r2SCAN on r2SCAN+rVV10 geometries predicts that a C atom (in CH3; bonded to 3 H, and to 3 W of the surface; one of 2 alike) of reacted HfCp2Me2 (split into C10H10Hf (on W) and 2 × CH3 (on W)) on clean W(110) (coverage 0.88 per nm²) (remark: other products may be lower) has a net Bader charge of the carbon atom in the ground state of -0.69 e, a Bader charge on C in the core-hole state, including the charge of the hole of -1.31 e and an adsorbate Bader electron gain in the core-hole state (overstates charge transfer) of 0.75.
r2SCAN on r2SCAN+rVV10 geometries predicts that a C atom (bonded to H, 2 C and Ru; one of 3 alike) of intact adsorbed (2,4-dimethylpentadienyl)(ethylcyclopentadienyl)ruthenium on bare Mo(110) (coverage 0.89 per nm²) (remark: partly dissociated, with a bond stretched by over 18%) has a net Bader charge of the carbon atom in the ground state of -0.09 e, a Bader charge on C in the core-hole state, including the charge of the hole of -1.17 e, an adsorbate Bader electron gain in the core-hole state (overstates charge transfer) of 0.82 and a max–min spread in initial-state C 1s chemical shifts among like atoms of 0.20 eV.